Calculated properties

Q: What does GGA-PBEsol give for Sc$_4$CSeS$_2$ [#22]?
A: The DOS near E$_F$ (about ±0.4 eV) is 0.353 states/eV per atom and the energy relative to the I4/mmm ordering is 19.33 meV per atom.

Task: estimate the PBEsol+DMFT result for MoLi$_2$F$_6$ [#149] (-0.5% equibiaxial strain in (0001)).
Answer: max. long-lived d moment (PM state) 1.869 μ_B and instantaneous d-shell moment (maximum over sites) 2.095 μ_B

Task: estimate the GGA-PBEsol result for Ni$_2$GdP$_2$ [#139] (under uniaxial strain of -0.8% in the [100] direction).
Answer: lattice parameter c 9.350 angstrom, mass density 8.128 g/cm³, mean nearest-neighbour distance 2.387 angstrom, smallest first-neighbour distance of nickel 2.246 angstrom, longest Ni–neighbour distance in the first coordination sphere 2.258 angstrom and strain averaged over the two transverse directions 0.200 %

Q: What does rVV10 give for C$_{14}$H$_{10}$Bi$_4$ [#2] (remark: doubtful: the k-mesh, or the interpolation on it, may be too coarse)?
A: The atomic volume is 13.6 Å³/atom.

Task: estimate the WC result for ZrBaN$_2$ [#166].
Answer: DOS near E$_F$ (about ±0.2 eV) 0.170 states/eV per atom and mean Fermi velocity ⟨v$_F$⟩ 2.837 10⁵ m/s

Task: estimate the HSE06 hybrid DFT result for Ti$_4$CaSrO$_8$ [#38].
Answer: atomic volume 11.0 Å³/atom

Q: What does mBEEF give for C15 NbCr2 [Fd-3m]?
A: The DOS near E$_F$ (about ±0.2 eV) is 1.075 states/eV per atom.

Task: estimate the HSE06 hybrid DFT result for BaCa3Rh6Cu2 [R3m] (-1.2% uniaxial strain along [0001]).
Answer: DOS near E$_F$ (about ±0.4 eV) 0.615 states/eV per atom, elastic strain energy 1.029 meV per atom and uniaxial stress σ (positive in tension) -1.579 GPa